Simulation summary

YMnRuGe2 (space group I-4m2), (001) surface, ending in half a plane of Y over Ge
functional: r²SCAN
specific surface energy: 1.6 J/m²

(0 0 1)-oriented BrHfN surface (space group #59), Br-terminated, with Hf beneath
functional: r2SCAN+rVV10
specific surface energy: 0.1 J/m²

(0001)-oriented Bi2O12S3 surface (space group #148), BiO3-terminated, with S3O3 beneath
functional: r²SCAN
specific surface energy: 0.2 J/m²

Ta7Nb2 intermetallic (space group #164), (11-20) slab, Ta7Nb2-terminated, with Ta7Nb2 beneath
functional: r²SCAN
specific surface energy: 2.5 J/m²

(10-11)-oriented hexagonal BiNa3 surface (space group #194), Na-terminated, with 2 Na beneath
functional: r2SCAN+rVV10
specific surface energy: 0.4 J/m²

platinum telluride Pt2Te3 (space group #166), (0001) slab, Te-terminated, with Pt, Te, Te and Pt beneath
functional: r2SCAN+rVV10
specific surface energy: 0.2 J/m²

(1 0 0)-oriented ordered GeTe0.5Se0.5 surface (space group #26), terminated by a half layer of GeTe, with GeSe beneath
functional: r2SCAN+rVV10
specific surface energy: 0.4 J/m²

(0 1 0)-oriented As4Ba3Si2 surface (space group #15), Ba-terminated, with Ba and 2 As beneath
functional: r2SCAN+rVV10
specific surface energy: 0.7 J/m²

(0 0 1)-oriented Ba3Fe2O5Te surface (space group #123), terminated by a half layer of Te, with Ba beneath
functional: r²SCAN
specific surface energy: 0.6 J/m²

lithium tantalum oxide Li3TaO4 (space group #31), (0 1 0) slab, terminated by 2 Li, with 2 O beneath
functional: r²SCAN
specific surface energy: 0.5 J/m²

(0 0 1)-oriented monoclinic MoO4Zn surface, O-terminated, with O and ZnMo beneath
functional: r²SCAN
specific surface energy: 0.8 J/m²

manganese boride Mn3B4 (space group #71), (0 0 1) slab, Mn-terminated, with B beneath
functional: r²SCAN
specific surface energy: 2.4 J/m²

(10-10)-oriented Ba3Cl3F6In surface (space group #176), Cl-terminated, with Ba and 2 F beneath
functional: r²SCAN
specific surface energy: 0.3 J/m²

Ba2MnScS5 (space group Cmc21), (010) surface, ending in S over S and Mn
functional: r2SCAN+rVV10
specific surface energy: 0.6 J/m²

(0 1 0)-oriented GeLaS3 surface (space group #14), terminated by a half layer of S, with a half layer of S, La, Ge, S, S, Ge, La and 2 S beneath
functional: r²SCAN
specific surface energy: 0.5 J/m²

barium germanide BaGe (space group #63), (1 1 0) slab, Ba-terminated, with Ge beneath
functional: r²SCAN
specific surface energy: 0.8 J/m²

(1 1 0)-oriented CdHg2SeTe2 surface (space group #36), Cd-terminated, with HgTeSe beneath
functional: r2SCAN+rVV10
specific surface energy: 0.3 J/m²

BaAg2MnV2O8 (space group P-3), (10-10) surface, ending in O (out of AgVO2) over AgVO (out of AgVO2) and O
functional: r2SCAN+U
specific surface energy: 0.7 J/m²

lithium cerium phosphide Li2CeP2 (space group #164), (10-11) slab, Li-terminated, with P beneath
functional: r²SCAN
specific surface energy: 0.6 J/m²

nickel manganese oxide NiMn2O6 (space group #162), (10-11) slab, O-terminated, with O and Mn beneath
functional: r²SCAN
specific surface energy: 0.9 J/m²

(0 1 0)-oriented Ba2GeLaSe5 surface (space group #36), Se-terminated, with Se beneath
functional: r2SCAN+rVV10
specific surface energy: 0.5 J/m²

(0 1 1)-oriented ClKO3 surface (space group #62), O-terminated, with K beneath
functional: r²SCAN
specific surface energy: 0.1 J/m²

BaSrGa2Si2 (space group P-3m1), (01-12) surface, ending in Ga over Si
functional: r²SCAN
specific surface energy: 0.6 J/m²

cobalt niobium oxide CoNbO4 (space group #12), (0 0 1) slab, terminated by 2 O, with Co beneath
functional: r2SCAN+U
specific surface energy: 1.2 J/m²

strontium zinc silicide SrZnSi (space group #194), (10-12) slab, ZnSi-terminated, with 2 Sr beneath
functional: r²SCAN
specific surface energy: 0.9 J/m²

(0 0 1)-oriented scheelite-type O4RbRe surface, terminated by 2 O, with RbRe beneath
functional: r²SCAN
specific surface energy: 0.2 J/m²

GdMoO4Cl (space group C2/m), (100) surface, ending in O over Cl and Mo
functional: r²SCAN
specific surface energy: 0.5 J/m²

(1 0 0)-oriented CdSb-type AsZn surface, As-terminated, with Zn beneath
functional: r²SCAN
specific surface energy: 0.6 J/m²

molybdenum oxide MoO3 (space group #161), (11-20) slab, terminated by 2 O, with O beneath
functional: r²SCAN
specific surface energy: 0.6 J/m²

(1 0 0)-oriented O2SScY surface (space group #99), terminated by a half layer of ScOS, with YO beneath
functional: r²SCAN
specific surface energy: 1.2 J/m²

cadmium tin antimonide CdSnSb2 (space group #122), (0 0 1) slab, terminated by a half layer of Sb, with CdSn beneath
functional: r2SCAN+rVV10
specific surface energy: 0.6 J/m²

(10-10)-oriented delta-AuSn surface, Sn-terminated, with 2 Au beneath
functional: r²SCAN
specific surface energy: 0.6 J/m²